Computed values

[B3LYP-D3(BJ) energies with OrbMol vibrations in transition-state theory and a hole-coating simulation] SiMe(tBu)2(OMe), 375 °C: log10 of the coated area fraction on the slower surface = -4.52
[r2SCAN] Cu2Ni4Mg2B [I4/mmm, no. 139]: net magnetization = 0.00 μB per atom